{"compound": "diamond cubic Si", "space_group": "Fd3̄m", "system": "Cu–Al defect pair (Cuᵢ–Al_Si), 0 charge state, C_3v configuration", "method": "DFT (r2SCAN)", "shortest defect bond length d_Al-Si from a single-k-point calculation in the 64-site supercell [Å]": 2.355, "total spin magnetic moment [μB]": 0}